Computed values

We ran HSE06 hybrid DFT on the (0001) surface plane of β-silicon nitride (film thickness 7.3 Å) and found that its electron affinity is 3.50 eV. In experiments on Si3N4 (amorphous), the electron affinity is 2.1 eV.

When the (11-20) surface plane of lanthanum yttrium oxide (LaYO3) [P3m1, no. 156] (film thickness 3.8 Å) is calculated with BLYP, the electron affinity is 1.42 eV.